Calculated properties

- recoiling thallium atom in −0.5%-strained GaAs: PBEsol Born-Oppenheimer dynamics with relativistic knock-on kinematics threshold electron energy Eth for atomic displacement 511 keV